Within DFT-r2SCAN, Ba2Mg4CoPt [Pm] is found to have an enthalpy of formation of -0.23 eV per atom.
Within DFT-r2SCAN, PdPbF6 [R-3m] (remark: without LO-TO splitting) is found to have a highest-frequency Γ mode without LO–TO splitting of 581 cm⁻¹.
Within DFT-PBEsol, CaMgMn$_{4}$O$_{10}$ [Amm2] (remark: not the ground state) is found to have a net magnetic moment μ of 0.71 μB per atom.
Within optB88-vdW, BaIrK$_{2}$O$_{4}$ [I$\bar{4}$m2] (biaxially strained by +2% in the (001) plane, cell otherwise fixed) is found to have a largest single-site spin moment (m$_{max}$) of 1.523 μB.